DFT results

compound & space group & method & volume [Å³/atom] \\
\hline
CuAlF6 (copper aluminum fluoride) & R-3 & SevenNet-l3i5 (machine-learned potential) & 11.5 \\